PET-OMAD-S (machine-learned potential) predicts that orthorhombic ordered Cs0.25K0.75Cl (Cmmm, No. 65) (biaxially strained by +4.5% in the (010) plane, cell otherwise fixed) has a frequency of the lowest Γ-point optical mode (negative values denote imaginary frequencies) of 43.94 cm⁻¹.
MACE-MPA-0 (machine-learned potential) predicts that Mg2Pb2SnS5 (R3m) (-1.2% uniaxial strain along [0001]) has a frequency of the lowest Γ-point optical mode (negative values denote imaginary frequencies) of 30.00 cm⁻¹.
r²SCAN gives rhombohedral Al4Ag (R-3m, No. 166) (uniaxial strain ∥ [11-20]: +1%) a frequency of the lowest Γ-point optical mode (negative values denote imaginary frequencies) of 74.96 cm⁻¹.
PBEsol predicts that B3 BeSe (applied [001]–[110] shear of +4.5%) has a frequency of the lowest Γ-point optical mode (negative values denote imaginary frequencies) of 495.1 cm⁻¹, a directionally averaged lattice thermal conductivity κL at room temperature of 102.3 W m⁻¹ K⁻¹ and an average lattice thermal conductivity of the isotopically pure crystal at room temperature of 236.7 W m⁻¹ K⁻¹.